crystal & symmetry & system & functional & result \\
\hline
Si$_{3}$C$_{2}$N$_{6}$ & R$\bar{3}$c & - & HSE06 hybrid DFT & magnetic moment 0.00 μ_B/atom \\
La$_{5}$RhTe$_{4}$ & R$\bar{3}$m & - & r²SCAN+rVV10 & formation enthalpy -1.60 eV per atom \\
PdPtIn$_{2}$ & P$\bar{3}$m1 & neutral palladium vacancy & r2SCAN meta-GGA & vacancy-induced change in total magnetic moment 0.00 μB \\
MgCdS2 & R-3m & - & r²SCAN+rVV10 & ionisation energy of a hydrogen-like donor 13.3 meV; a$_{B}$* of a hydrogen-like donor 27.2 Å; static relative permittivity ε$_{r}$ screening a point charge 19.6 \\
K12SiTe3F10 & Pmmm & - & HSE06 hybrid DFT & calculated energy gap 3.32 eV \\
ZrWSi & Pnma & - & r2SCAN meta-GGA & compression modulus 200 GPa \\
Ac$_{3}$Fe$_{2}$Sb$_{6}$ & P2/c & - & r2SCAN meta-GGA & maximum on-site magnetic moment 3.05 μB; magnetisation μ$_{0M}$ 0.00 T; magnitude of the spin polarisation of the Fermi-level density of states 0.00 %; energy advantage of parallel spin alignment over the best alternative arrangement -90 meV per magnetic atom \\
Li2SnO3 & C2/c & - & r2SCAN meta-GGA & compression modulus 112 GPa \\